Calculated properties

Q: What does PBEsol give for V2GaN (space group P6_3/mmc)?
A: The K_0 is 190 GPa.

Q: What does r2SCAN give for Ba6SrZr(BO3)6 (space group R-3)?
A: The K_0 is 70 GPa.

Task: estimate the r2SCAN result for Sc5Cu2 (space group C2/c).
Answer: K_0 66 GPa

Task: estimate the r2SCAN result for CdZn4TeSe4 (space group Imm2).
Answer: K_0 58 GPa

Task: estimate the r2SCAN+rVV10 result for Ba2BN2Br (space group R-3m).
Answer: K_0 44 GPa

Task: estimate the r2SCAN+rVV10 result for Ba2PtSb2 (space group C2/m).
Answer: K_0 46 GPa

Task: estimate the r2SCAN result for tantalum monoxide (space group Pm-3m).
Answer: K_0 284 GPa

Task: estimate the r2SCAN+rVV10 result for Rb3GeSe3 (space group C2/c).
Answer: K_0 15 GPa

Q: What does r2SCAN give for ScW7Mo24 (space group Fm-3m)?
A: The K_0 is 272 GPa.

Q: What does r2SCAN give for HfBeSi (space group P6_3/mmc)?
A: The K_0 is 153 GPa.

Q: What does r2SCAN give for SrCa3O4 (space group C2/m)?
A: The K_0 is 109 GPa.

Q: What does r2SCAN give for Sr3Pt2 (space group R-3)?
A: The K_0 is 38 GPa.